DFT results

The recoil ejection of InF from the surface of rearranged form of amorphous InGaZnO4 with OH, then modified (OH replaced by F: 3.4 per nm²) (kick along the outward normal to the group InF as a whole, which has 4 In-O and 1 In-F bonds to the surface and whose In lies 1.99 Å below the highest atom, 1.16 nm² cell at 0 K, one trajectory after a recoil of 8.959 eV, the departing fragment being the kicked atoms with any ligands that hung on them, less any that have broken away) was studied in r²SCAN molecular dynamics (remark: may be off, as the trajectory didn't conserve energy well; a learned potential made the glass), where its rise of the departing fragment (at 14.8 fs) equals 0.52 Å, its rise of the departing fragment (at 31.3 fs) equals 1.04 Å, its rise of the departing fragment (at 47.8 fs) equals 1.50 Å, its rise of the departing fragment (at 70.3 fs) equals 2.03 Å, its rise of the departing fragment (at 95.8 fs) equals 2.51 Å and its rise of the departing fragment (at 133.3 fs) equals 3.01 Å.
Within r²SCAN molecular dynamics, the recoil ejection of Cl from the surface of HCl-modified H-Si(110) (originally one H on each top Si, 1.6 HCl/nm² added) (kick along the outward normal to the Cl atom, which has 1 Cl-Si bond to the surface and is outermost, 1.25 nm² cell at 0 K, one trajectory after a recoil of 4.276 eV, the departing fragment being the kicked atoms with any ligands that hung on them, less any that have broken away) is found to have a rise of the departing fragment (at 221.21 fs) of 3.50 Å.
Within r²SCAN molecular dynamics, the recoil ejection of WH from the surface of initially bare W(110), then modified (added H: 10.6 per nm²) (kick along the outward normal to the group WH as a whole with ligands that it shared with its neighbours, which has 10 W-W, 2 W-H and 2 H-W bonds to the surface and whose W lies 1.06 Å below the highest atom, 0.85 nm² cell at 0 K, one trajectory after a recoil of 11.46 eV, the departing fragment being the kicked atoms with any ligands that hung on them, less any that have broken away) is found to have a rise of the departing fragment (at 16.19 fs) of 0.55 Å, a rise of the departing fragment (at 31.59 fs) of 1.02 Å, a rise of the departing fragment (at 50.38 fs) of 1.53 Å, a rise of the departing fragment (at 70.54 fs) of 2.01 Å, a rise of the departing fragment (at 96.57 fs) of 2.51 Å and a rise of the departing fragment (at 129.9 fs) of 3.02 Å.
The recoil ejection of GeH from the surface of Si0.5Ge0.5(100):OH,H with OH at the Si and H at the Ge of each dimer, alternating sides of the row (kick along the outward normal to the group GeH as a whole, which has 1 Ge-Ge and 2 Ge-Si bonds to the surface and whose Ge lies 2.12 Å below the highest atom, 1.22 nm² cell at 0 K, one trajectory after a recoil of 8.166 eV, the departing fragment being the kicked atoms with any ligands that hung on them, less any that have broken away) was studied in r²SCAN molecular dynamics, where its rise of the departing fragment (at 144.74 fs) equals 3.51 Å and its rise of the departing fragment (at 182.16 fs) equals 4.02 Å.